Calculated properties

MgNb2O6 (100) [Pbcn]/SnWO4 (010) [Pnna] junction | r2SCAN+rVV10 | interface separation energy 1.61 J/m² | shortest film–substrate distance 2.01 angstrom | interface dipole potential -1.32 eV